Calculations on La migration by the vacancy mechanism in Mo2C in Pbcn (on Mo's site, paired with a vacancy of Mo, axes a < c < b) with PBEsol on r2SCAN geometries (remark: the same calculation in r2SCAN missed its lab check) yield a Q at fixed vacancy concentration of 1.96 eV.
With a mean-field microkinetic model on rev-vdW-DF2 (worse than guessing on published processes), we obtain for thermal ALD of NiSi on Ni/Si-terminated NiSi(010) (axes b < a < c) from NiCp(NO), then SiH3N(CH3)2 (doses: 10 Pa for 2 s then 100 Pa for 10 s, with 5 s purges) (remark: this model missed its lab check; growth from the precursor alone may be false; the model has no sink for the precursor's carbon, so any that stays limits growth; saturation is unsure, as dense layers rebuild the surface; no growth of NiSi, with solid Si3N4 favoured; that may be false, as this functional puts deposition too far uphill) a net Ni growth per cycle at 200 °C of 0.00 atoms/nm², a net Si growth per cycle at 200 °C of 0.00 atoms/nm², a net Ni growth per cycle at 300 °C of 0.00 atoms/nm² and a net Si growth per cycle at 300 °C of 0.0076 atoms/nm².
With r2SCAN+rVV10, we obtain for the reaction Cu* + Cl* + H(Me2amd)(g) → Cu(Me2amd)* + HCl(g) (Me2amd = N,N'-dimethylacetamidinate) at a top Cu atom (originally bonded to 4 Cl) on (001) facet of CuCl2 (surface area of 1.67 nm² per cell) (remark: not checked against measurements; a ligand is more a radical than an anion; a lower magnetic state may exist) a ΔE of ligand uptake of 1.28 eV.
Calculations on Ga_As near the Al2O3/cation-terminated In0.5Ga0.5As(001) interface (In0.5Ga0.5As side of interface 2 between the lower cation-terminated In0.5Ga0.5As(001) surface and Al2O3, depth 7.9 Å, site bonded to 2 Ga and 2 In) with hybrid DFT (HSE06) (remark: one site in one model; this method missed its lab check) yield a one third of the trace of the 69Ga hyperfine tensor A, atom with the most spin, charge state +1 of -56.6 MHz.
With r2SCAN+rVV10, we obtain for a t-HfO2 (101) slab in vacuum (P42/nmc, 6 cation layers) (indexed on a 3.6 × 3.6 × 5.2 Å cell, with 2 H2O taken up on each face, doped with 1 Si for Hf per 45 Å² cell, dopants in the outermost cation layer at the face with the lower vacuum level before doping) (remark: not checked against measurements; includes the doped film's leaving its phase) a reaction energy for Si doping from alpha-cristobalite, expelling monoclinic-phase HfO2 of 0.077 eV per Si.
With hybrid DFT (HSE06), we obtain for the Si vacancy near the interface of a SiO2 layer on 4H-SiC(1-100) (on the 4H-SiC side, 3.7 Å from interface 1, site with 4 C nearest neighbors) (remark: one site in one model; this method missed its lab check) a vertical transition level for charge -2 to -3 above the VBM of 4H-SiC of 3.22 eV, a structural relaxation energy after vertical charging, q = -2 to q = -3 of 0.36 eV, a vertical transition level for charge -3 to -2 above the VBM of 4H-SiC of 2.50 eV, a structural relaxation energy after vertical charging, q = -3 to q = -2 of 0.35 eV and a mass-weighted distortion ΔQ (-2/-3) of 0.9 amu^½ Å.
Calculations on the fluorine–magnesium complex (F_i–Mg_Ga) in hexagonal gallium(III) nitride (charge -1, spin 1/2, about Cs symmetry, nucleus: Ga with 4 N at 1.94 to 1.95 Å, 4.15 Å from the atom with the most spin, mean of 2 alike) with DD-PBE0 on HSE06 geometries yield a ⁶⁹Ga quadrupole coupling constant of -1.35 MHz and an atomic spin population (Voronoi partitioning) of 0.003 electrons.
With PBEsol on HSE06 geometries, we obtain for Mg on Zn's site next to W on In's site in InGaZnO4 in P2/m (Ga and Zn ordered in rows, charge +1, spin 1, on the In site with 6 O at a mean 2.19 Å, about C1 symmetry, nucleus: Mg with 5 O at 1.96 to 2.21 Å, part of the defect, 3.57 Å from the atom with the most spin) (remark: sensitive to the k-mesh; the isotropic part lacks core polarization) an isotropic HFCC of magnesium-25 of -0.18 MHz and an axial component b of the ²⁵Mg hyperfine tensor (A_∥ = A_iso + 2b) of -0.10 MHz.
Calculations on an O atom (bonded to 4 In; 3.06 Å from the defect) at an O vacancy holding one H (charge +1; as H on metal; the missing O was bonded to 1 In, 2 Ga and 1 Zn; nearest metals Ga at 1.8 Å, Zn at 2.2 Å, In at 2.4 Å, Ga at 3.1 Å and Zn at 3.5 Å) in amorphous InGaZnO_x (In/Ga/Zn molar ratio 2/3/1) with DFT (r2SCAN) (remark: not checked against measurements; a learned potential made the glass; includes a lasting rearrangement of the glass; without the cell's charged background, about 0.2 eV higher per unit of positive charge; with the core hole its sign may differ) yield an initial-state oxygen 1s core-electron binding energy minus its mean value in the film without defects of 0.20 eV and a ΔE_B(O 1s, initial state) with respect to the same site in the defect-free cell of 0.05 eV.
With transition-state theory on HSE06-D3(BJ)//r2SCAN+rVV10 with a CCSD(T) cluster correction, we obtain for the etch step (*O)2SiCl2 + HCl(g) → (*O)SiCl3 + *OH (HCl breaking the Si-O back bond; once the site has reacted with 1 HCl) on (101)-oriented α-cristobalite SiO2 with 4.9 single surface silanol groups per square nanometer (simulation cell of 1.63 nm²) (remark: r2SCAN+rVV10 missed its lab check on barriers) a log10 of the elementary-step rate per free surface site in s⁻¹ from the gas at p = 1 Torr and T = 25 °C of -26.1, a log10 of the elementary-step rate per free surface site in s⁻¹ from the gas at p = 1 Torr and T = 250 °C of -14.1, a log10 of the elementary-step rate per free surface site in s⁻¹ from the gas at p = 1 Torr and T = 600 °C of -7.6, a log base 10 of the per-second reaction rate constant of the adsorbed species at 25 °C of -22.6, a log base 10 of the per-second reaction rate constant of the adsorbed species at 250 °C of -7.8 and a log base 10 of the per-second reaction rate constant of the adsorbed species at 600 °C of 0.1.
Calculations on a hydrogen interstitial (H_i) in rock-salt magnesia (total magnetic moment 1 μB for q = 0 and 0 μB for q = -1) with DD-r2SCAN (remark: one charge is never the lowest (negative U)) yield an acceptor ionization energy (0/-1) of 5.27 eV and a (0/-1) level's depth below the conduction band minimum of 3.35 eV.
Calculations on the scandium–sulfur complex (Sc_Al–S_N) in 2H-aluminum nitride (charge +1, atom: S with 3 Al at 2.20 Å and 1 Sc at 2.42 Å, part of the defect) with PBEsol ΔSCF on r2SCAN geometries (remark: such values missed their lab check, which had only other elements) yield a S 2p binding energy minus that of sulfur substituting for nitrogen in charge state +1 of -0.12 eV.
Calculations on an O atom (bonded to 3 Ga at 1.86 to 1.93 Å) in a-Ga-Zn-O (cation ratio Ga:Zn = 2:1) (melt-quench model no. 4, without defects) with LAK on r2SCAN geometries (remark: such values missed their lab check; a learned potential made the glass) yield a ¹⁷O QCC (C_Q) of 5.50 MHz.
Calculations on an arsenic interstitial (As_i) in ordered Ga0.5Al0.5Sb in No. 115 (ordered alloy) with DD-RSH-CAM yield a r_min(As–Ga), charge state q = +1 of 2.37 angstrom and a r_min(As–Ga), charge state q = -1 of 2.39 angstrom.
With ωB97M-V/SMD//B3LYP-D4, we obtain for Si(SiH3)(OH)2-H + H2O (aqueous Si–H cleavage, H3PO4-assisted, Si cluster model) (3 extra explicit H2O, [etchant] = 1 M, associative pathway) (remark: this method missed its lab check) a Gibbs free energy barrier at 25 °C (largest rise from the reactants or any preceding minimum) of 94.5 kJ mol⁻¹, a log10 of the pseudo-first-order Eyring rate constant per bond in s⁻¹ at 25 °C and 1 mol/L etchant of -3.8 and a log_10 of the per-bond second-order Eyring rate constant (M⁻¹ s⁻¹) at 25 °C in the dilute limit of -3.8.
With RPBE at r2SCAN's lattice, we obtain for the oxygen–nitrogen complex (O_P–N_P) in zinc-blende indium(III) phosphide (charge -1, C1 but nearly Cs symmetry, local vibrational mode: the 2nd highest of 5) a harmonic wavenumber for a supercell of 64 lattice sites with single-k-point sampling of 457 cm^-1.
Calculations on a Ga atom (with a share of the trapped electrons; neighbours O at 1.90, 1.94 and 2.16 Å; nearest metal Ga at 2.62 Å; 3.17 Å from the defect) at interstitial H (charge -1; as a hydroxyl; nearest metals Ga at 2.5 Å, In at 2.6 Å, Ga at 2.8 Å, In at 2.9 Å and Ga at 2.9 Å) in a-In-Ga-O (cation ratio In:Ga = 1:2) with DFT (r2SCAN) (remark: a learned potential made the glass; metals trap two of the electrons, and in HSE06 such forms are almost never as stable as charge +1; includes a lasting rearrangement of the glass) yield an excess s-electron population in the atomic sphere over that of the same atom in the absence of the defect of 0.20.
Calculations on a gallium-on-indium substitution (Ga_In) in ordered In0.25Al0.75As in No. 215 (ordered alloy) with hybrid DFT (HSE06) yield a r_min(Ga–As), charge state q = 0 of 2.47 angstrom and a Ga off-site displacement, q = 0 of 0.00 angstrom.
Calculations on silicon carbide in No. 186 (6H, relaxed (pure) shear in the (0001)[2-1-10] system) with RPBE (remark: not checked against measurements) yield a γ_eng at τ_peak of 29.8 %.
Calculations on Ta(CH3)(NH)Cl* → Ta(CH3)Cl* + NH* on the N-terminated ε-TaN(10-11) surface with r2SCAN+rVV10//rev-vdW-DF2 (remark: this method puts whole depositions too far uphill) yield an energy of reaction with all species adsorbed separately of 0.56 eV.
Calculations on the vapor-phase ligand metathesis of Mo(CH3)Cl4 with Al(CH3)3 giving Mo(CH3)2Cl3 and Al(CH3)2Cl with transition-state theory with Eckart tunneling on ωB97M-V//ωB97X-D3(BJ) (remark: not checked against measurements; in ωB97M-V at 300 °C it's limited by collisions, so only an upper bound; overstated, as the saddle lies below the reactants) yield a log10 per-collision reaction probability (HPL, 100 °C) of 0.0, a log10 per-collision reaction probability (HPL, 200 °C) of 0.0, a log10 per-collision reaction probability (HPL, 300 °C) of -0.2 and a log10 per-collision reaction probability (HPL, 400 °C) of -0.7.
Calculations on a Ga atom (bonded to 4 O; 3.68 Å from the defect) at an O vacancy holding one H (charge -1; as H on metal; the missing O was bonded to 2 Ga and 1 Zn; nearest metals Ga at 1.2 Å, Ga at 1.7 Å, Zn at 2.7 Å, Ga at 3.5 Å and Zn at 3.6 Å) in a-Ga-Zn-O (cation ratio Ga:Zn = 1:1) with LAK on r2SCAN geometries (remark: such values missed their lab check; a learned potential made the glass; metals trap two of the electrons) yield a C_Q (e²qQ/h) of ⁷¹Ga of 10.9 MHz.
With harmonic transition-state theory on RPBE//rev-vdW-DF2, we obtain for the HI(a) → H(a) + I(a) step on a tetragonal WSi2(112) slab with Si termination and a pre-existing O adlayer of 14.5 atoms per nm² (in-plane cell area 1.24 nm²) (remark: the surface itself rearranges; the layer has a lower arrangement that the search missed; the barrier may be too high, as the path starts above the reactants' lowest state; the layer rearranges into a higher form than its reference, and a lower one may exist; may include a further rebuilding of the surface; the reactant is unbound in this method, so this means little) a log10(k_f/s⁻¹) at 200 °C of -10.1, a log10(k_f/s⁻¹) at 300 °C of -6.1 and a log10(k_f/s⁻¹) at 400 °C of -3.3.
Calculations on the gas-phase ligand exchange NbF5 + In(CH3)3 → Nb(CH3)F4 + In(CH3)2F with transition-state theory with Eckart tunneling on ωB97M-V//ωB97X-D3(BJ) (remark: not checked against measurements; in ωB97M-V at 300 °C it's limited by the products' separation, so only an upper bound; overstated, as the saddle lies below the reactants) yield a log10 per-collision reaction probability (HPL, 100 °C) of -5.1, a log10 per-collision reaction probability (HPL, 200 °C) of -3.9, a log10 per-collision reaction probability (HPL, 300 °C) of -3.2 and a log10 per-collision reaction probability (HPL, 400 °C) of -2.8.
With RPBE at r2SCAN's lattice, we obtain for the oxygen–fluorine complex (O_i–F_i) in zinc-blende Si0.5Ge0.5 (an ordered alloy, charge +1, Cs symmetry, local vibrational mode: the highest of 5, mainly a stretch of Si-O) a harmonic wavenumber for a supercell of 64 lattice sites with single-k-point sampling of 912 cm^-1.
With transition-state theory on RPBE, we obtain for one Ir adatom on the Al(111) surface biaxially compressed by 1.5% (remark: not checked against measurements; the prefactor is assumed, and may be tenfold off) an adatom-surface atom exchange rate per path at 25 °C of 10000 s⁻¹, an adatom-surface atom exchange rate per path at 100 °C of 740000 s⁻¹, an adatom-surface atom exchange rate per path at 250 °C of 1.1e+08 s⁻¹ and an adatom-surface atom exchange rate per path at 400 °C of 1.8e+09 s⁻¹.
With HSE06 on r2SCAN geometries, we obtain for a Ga atom (bonded to 4 O; 3.85 Å from the defect) at interstitial H (charge -1; as H on metal; nearest metals In at 1.9 Å, In at 2.1 Å, Zn at 2.7 Å, Zn at 2.9 Å and In at 3.1 Å) in amorphous InGaZnO_x (In/Ga/Zn molar ratio 5/1/6) (remark: such values missed their lab check; a learned potential made the glass; usually not the lowest form at this charge) a C_Q (e²qQ/h) of ⁷¹Ga of 12.5 MHz.
With r2SCAN+rVV10, we obtain for BCl3 adsorbed on Si(111)-(1×1)-F with monolayer F termination of the top Si atoms (molecular adsorption, coverage 0.87 nm⁻²) (remark: an idealized termination; at best metastable, as a reacted form is lower in r2SCAN+rVV10) an E_def(surface) of 0.00 eV, a distortion energy of the adsorbate, E_dist,ads of 0.00 eV, an interaction energy of the deformed adsorbate and surface of -0.24 eV, an adsorption energy contribution from nonlocal vdW correlation of -0.19 eV, a zero-point vibrational energy difference upon adsorption of 0.01 eV and a maximum harmonic frequency of the adsorbate of 946 cm^-1.
Calculations on a Zn atom (bonded to 4 O at 1.98 to 2.00 Å) in a-In-Zn-O (cation ratio In:Zn = 1:5) (melt-quench model no. 3, without defects) with LAK on r2SCAN geometries (remark: such values missed their lab check; a learned potential made the glass; the sign means little, as η is near 1) yield a QCC C_Q for Zn-67 of 6.6 MHz.
Calculations on the reaction SiH3Cl* → SiH3* + Cl* on Co/Si-terminated CoSi(100) precovered with 3.2 Me-amd per nm² (1.56 nm² cell, Me-amd: N,N'-dimethylacetamidinate) with r2SCAN+rVV10//rev-vdW-DF2 (remark: the same calculation in rev-vdW-DF2 missed its lab check on clean surfaces' barriers; the surface itself rearranges; the layer rearranges into a higher form than its reference, and a lower one may exist; it may split as it lands; the layer has a lower arrangement that the search missed; the slab's lower magnetic state isn't used) yield an activation energy from the adsorbed reactant of 0.63 eV.
Calculations on an O atom (bonded to 3 In and 1 Ga at 1.85 to 2.54 Å) in a-In-Ga-O (cation ratio In:Ga = 2:1) (melt-quench model no. 7, without defects) with LAK on r2SCAN geometries (remark: such values missed their lab check; a learned potential made the glass) yield a ¹⁷O QCC (C_Q) of 3.37 MHz.
With PBE0-D3(BJ)/SMD//B3LYP-D4, we obtain for Ge-Ge bond cleavage by F⁻ in the germanium cluster model GeH2(GeH3)-GeH3 in water (adduct-free direct pathway, 1 M etchant, 6 added explicit waters) (remark: this method missed its lab check; ωB97M-V's barriers for Ge and SiGe are far above those from measured etch rates) a Gibbs free energy barrier at 25 °C (largest rise from the reactants or any preceding minimum) of 149.3 kJ mol⁻¹ and a log10 of the pseudo-first-order Eyring rate constant per bond in s⁻¹ at 25 °C and 1 mol/L etchant of -13.4.